- KCuWS4 in I-4, No. 82: HSEsol mean atomic volume 25 Å³/atom
- tetragonal perovskite PbVO3: r2SCAN+U ΔH_f -2.1 eV atom⁻¹
- Ni2TiO4 in Cmmm, No. 65: r2SCAN+U largest altermagnetic splitting between spin-up and spin-down bands 0.37 eV, average altermagnetic (AM) splitting of opposite-spin bands 0.073 eV, energy of the lowest non-altermagnetic order relative to the lowest altermagnetic order 0.1 meV per magnetic atom
- NaLiMgSe2 in P3m1, No. 156: r2SCANh calculated direct band gap 3.38 eV, mass density 3.17 g/cm^3, energy relative to competing phases -13 meV/atom
- Li4OsTaO7 in P1, No. 1: r2SCAN mean atomic volume 10 Å³/atom
- ZrSeS in Pnma, No. 62: HSE06 calculated direct band gap 1.37 eV
- RhAu2Zn2 in I4/mmm, No. 139: r2SCAN compression modulus 158 GPa
- NiCuAl3 in P21/m: r2SCAN mean atomic volume 14 Å³/atom
- KAlH4 in Cmcm, No. 63: r2SCAN ΔH_f -0.3 eV atom⁻¹; vs expt.: KAlH4 (Pnma): formation enthalpy = -183.7 kJ/mol, or -0.3173 eV/atom (single crystal, 298 K)
- cubic RbClO4: rev-vdW-DF2 mass density 2.78 g/cm^3; vs expt.: RbClO4 (Pnma): density = 3.01 g/cm³
- ScOCl in Pmmn, No. 59: diffusion Monte Carlo on cohesion (with LDA's fixed nodes, against r2SCAN) ΔE_coh (DMC − DFT) 0.03 eV atom⁻¹
- perovskite KCuF3 in I4/mcm, No. 140: r2SCAN+rVV10 ΔH_f -2.4 eV atom⁻¹
- Na9(N3)I8 in Immm: PBE mass density 3.35 g/cm^3, energy relative to competing phases 20 meV/atom, cohesion energy 2.82 eV atom⁻¹
- Cs2KZrF6 in I4/mmm, No. 139: r2SCAN calculated direct band gap 0.57 eV
- CaRh6As4 in P-6m2, No. 187: PBE ΔH_f -0.6 eV atom⁻¹
- Li9NSe3 in Pm-3m, No. 221: HSE06 calculated energy band gap 3.2 eV